Compound & Space group & System & Method & Result \\
\hline
AgLiZr & P4/nmm & - & r²SCAN & DOS near E$_{F}$ (about ±0.2 eV) 0.345 states/eV per atom; unscreened plasma energy averaged over polarisation directions 3.366 eV; Drude ħω_p (ab-plane component) 3.324 eV; ω$_{p}$ ∥ c 3.450 eV; product of resistivity and electron mean free path, averaged over directions 24.47 10⁻¹⁶ Ω m²; resistivity–mean free path product in the basal plane 25.70 10⁻¹⁶ Ω m² \\
CoNiW2P4 & P-3m1 & - & OFR2 & DOS near E$_{F}$ (about ±0.2 eV) 0.323 states/eV per atom \\
Sc$_{2}$ZnO & R3m & lattice parameters set to MgSc$_{2}$O values & WC & DOS near E$_{F}$ (about ±0.2 eV) 0.848 states/eV per atom; average v$_{F}$ 2.274 10⁵ m/s \\
V$_{2}$CSe$_{2}$ & R$\bar{3}$m & lattice parameters set to Nb$_{2}$CSe$_{2}$ values & HSE06+D3(BJ) & DOS near E$_{F}$ (about ±0.2 eV) 0.304 states/eV per atom \\